In₂Hf₃S₆ (space group C2/m, monoclinic); r2SCAN meta-GGA; average interband contribution to Im(ε) in the 800–2500 nm range: 7.0
Y₂NiIrZn (space group Imm2, orthorhombic); r2SCAN meta-GGA; average interband contribution to Im(ε) in the 800–2500 nm range: 35
TiRh2Pt (space group P4/mmm); r2SCAN meta-GGA; average interband contribution to Im(ε) in the 800–2500 nm range: 31
Ba₂IrS (space group P2₁/m, monoclinic); r2SCAN+rVV10; average interband contribution to Im(ε) in the 800–2500 nm range: 6.7
Ta₂WRh (space group P4/mmm, tetragonal); r2SCAN meta-GGA; average interband contribution to Im(ε) in the 800–2500 nm range: 38
SrLaAuZn (space group F-43m); r2SCAN meta-GGA; average interband contribution to Im(ε) in the 800–2500 nm range: 27
MgMnPt₂ (space group P4/mmm, tetragonal); r2SCAN meta-GGA; average interband contribution to Im(ε) in the 800–2500 nm range: 40
V₄MoRu₃ (space group Pmmm, orthorhombic); r2SCAN meta-GGA; average interband contribution to Im(ε) in the 800–2500 nm range: 47
Ta₃V₈Ir (space group R3m, rhombohedral); r2SCAN meta-GGA; average interband contribution to Im(ε) in the 800–2500 nm range: 48
YWN₂ (space group Pnma, orthorhombic); r2SCAN meta-GGA; average interband contribution to Im(ε) in the 800–2500 nm range: 11
Zr₂FeCo (space group P4/mmm, tetragonal); r2SCAN meta-GGA; average interband contribution to Im(ε) in the 800–2500 nm range: 18
Au₅ZnIn (space group Cmcm, orthorhombic); r2SCAN meta-GGA; average interband contribution to Im(ε) in the 800–2500 nm range: 36
TiCoRhIr (space group Pmmm, orthorhombic); r2SCAN meta-GGA; average interband contribution to Im(ε) in the 800–2500 nm range: 44
Ta3Mo2Au (space group P4/mmm); r2SCAN meta-GGA; average interband contribution to Im(ε) in the 800–2500 nm range: 34
HfMo₂Ga₂ (space group P4/mbm, tetragonal); r2SCAN meta-GGA; average interband contribution to Im(ε) in the 800–2500 nm range: 23
TaMn₂Al₅ (space group I4/mmm, tetragonal); r2SCAN meta-GGA; average interband contribution to Im(ε) in the 800–2500 nm range: 34
Y₆RhZn₅ (space group Cmmm, orthorhombic); r2SCAN meta-GGA; average interband contribution to Im(ε) in the 800–2500 nm range: 30
ZrPt₃Al₂ (space group P6₃/mmc, hexagonal); r2SCAN meta-GGA; average interband contribution to Im(ε) in the 800–2500 nm range: 28
ScMgPd₂Ga₂ (space group P3̄m1, trigonal); r2SCAN meta-GGA; average interband contribution to Im(ε) in the 800–2500 nm range: 23
Nb₂MoSb (space group Ama2, orthorhombic); r2SCAN meta-GGA; average interband contribution to Im(ε) in the 800–2500 nm range: 40
PtAlTe4 (space group C2/m); r2SCAN+rVV10; average interband contribution to Im(ε) in the 800–2500 nm range: 23
Ca₃Zn₂Sb₄ (space group C2/m, monoclinic); r2SCAN+rVV10; average interband contribution to Im(ε) in the 800–2500 nm range: 17
La₂Ga₂Te (space group R3̄m, rhombohedral); r2SCAN+rVV10; average interband contribution to Im(ε) in the 800–2500 nm range: 15
La₂Ir₅B₄ (space group Fmmm, orthorhombic); r2SCAN meta-GGA; average interband contribution to Im(ε) in the 800–2500 nm range: 18